Computed values

With DD-PBE0 on HSE06 geometries, we obtain for the vacancy-vacancy pair (Vac(Ge)–Vac(O)) in rutile germanium(IV) oxide (charge -1, spin 1/2, about Cs symmetry, nucleus: Ge with 6 O at 1.74 to 1.96 Å, 1.91 Å from the atom with the most spin) (remark: the isotropic part lacks core polarization) an isotropic ⁷³Ge hyperfine coupling a of 10.2 MHz and an axial ⁷³Ge hyperfine coupling b (A∥ = a + 2b) of 0.34 MHz.
With optB86b-vdW, we obtain for a 4-layer stack of BN in Ab Bc Ca Ab stacking (bottom-up stacking notation, uppercase anions) (remark: not checked against measurements) a spacing between the facing atomic planes of layers 1 and 2 (from the bottom) of 3.259 Å, a spacing between the facing atomic planes of layers 2 and 3 (from the bottom) of 3.250 Å and a spacing between the facing atomic planes of layers 3 and 4 (from the bottom) of 3.259 Å.
Calculations on the vacancy-H pair (Vac(In)–H(i)) in bixbyite diindium trioxide (lowest-energy structure taken separately for each charge) with HSE (remark: not checked against measurements) yield a relaxation volume (charge -2, Fermi level at the valence band top) of 3.4 Å³, a relaxation volume (charge -2, Fermi level at the conduction band bottom) of -8.5 Å³, a slope of the formation energy with tensile biaxial strain in the (001) plane (charge -2, Fermi level at the valence band top, minimum over orientations) of -76 meV/%, a slope of the formation energy with tensile biaxial strain in the (001) plane (charge -2, Fermi level at the valence band top, maximum over orientations) of 3 meV/%, a slope of the formation energy with tensile strain under uniaxial stress along [110] (charge -2, Fermi level at the valence band top, minimum over orientations) of -33 meV/% and a slope of the formation energy with tensile strain under uniaxial stress along [110] (charge -2, Fermi level at the valence band top, maximum over orientations) of 30 meV/%.
With PBE0-D3(BJ)//ωB97X-D3(BJ), we obtain for the gas-phase ligand-exchange reaction GeH4 + Al(CH3)3 → GeH3CH3 + AlH(CH3)2 (remark: not checked against measurements) an activation enthalpy at 298 K (from separated reactants, singlet path) of 98.5 kJ/mol.